PBEsol gives polar orthorhombic (Pca21) ZrO2 with In on 6.25% of the cation sites and compensating vacancies on 1.56% of the O sites ((001) film at -2% biaxial strain, one quasi-random Zr30In2O63 cell, single domain, axis 1 the long one and 3 along the polarization as counted from fluorite) (remark: not checked against measurements; functionals disagree widely) a piezoelectric constant d33,f of a clamped film (along its normal) of -1.69 pm/V.